Calculated properties

HSE predicts that chlorine incorporated on the oxygen sublattice next to a native oxygen interstitial (Cl_O–Oᵢ) in monoclinic ZrO₂ in P2₁/c (charge -2, spin 1/2, on the O site with 3 Zr at a mean 2.09 Å, about C1 symmetry, nucleus: Zr with 7 O at 2.05 to 2.28 Å, 5.63 Å from the atom with the most spin) (remark: not checked against measurements) has a quadrupole coupling eQVzz/h of ⁹¹Zr of -24.3 MHz and a field-gradient asymmetry η of 0.06.
HSE gives silicon incorporated on the hafnium sublattice next to an interstitial hydrogen atom (Si_Hf–Hᵢ) in ordered Hf₀.₅Zr₀.₅O₂ in Pc (polar orthorhombic phase, Hf and Zr in alternate (001) planes, charge 0, spin 1/2, about C1 symmetry, nucleus: Zr with 7 O at 2.09 to 2.31 Å, 3.3 Å from the atom with the most spin) (remark: this charge is never the stable one) a quadrupole coupling eQVzz/h of ⁹¹Zr of 18.8 MHz, a field-gradient asymmetry η of 0.23, a net spin on the atom (in its Voronoi cell) of 0.005 electrons, a net s spin on the atom (in its PAW sphere) of 0.001 electrons and a net d spin on the atom (in its PAW sphere) of 0.003 electrons.